First-principles data

Q: What does r²SCAN give for a (0 0 1)-oriented AsBaKO$_{4}$ surface in No. 62 (top layer Ba, then 2 O, from the bulk band edges)?
A: The ionization potential is 5.04 eV.

Q: What does r2SCAN+rVV10 with HSE06 band edges give for a S self-interstitial in potassium terbium sulfide KTbS$_{2}$ in No. 166 (remark: further charges may be stable)?
A: The zero phonon line (electron capture at charge +1) is 2.73 eV, the relaxation energy (electron capture at charge +1) is 0.47 eV, the mean phonon energy (electron capture at charge +1) is 29 meV, the lower bound on the Huang Rhys factor (electron capture at charge +1) is 16.3, the classical barrier to nonradiative capture (electron capture at charge +1) is 2.69 eV and the emission peak if radiative (electron capture at charge +1) is 2.26 eV.